Task: estimate the r2SCAN+rVV10 result for a free-standing (110) film of 7 cation layers cut from monoclinic (P21/c) ZrO2 (bare) (remark: not checked against measurements).
Answer: longitudinal surface stress along the 5.29 Å edge of the surface cell (negative if compressive) -0.61 N/m, surface stress perpendicular to the 5.29 Å cell edge (tensile positive) 4.17 N/m and magnitude of the surface shear stress along the 5.29 Å cell edge 0.07 N/m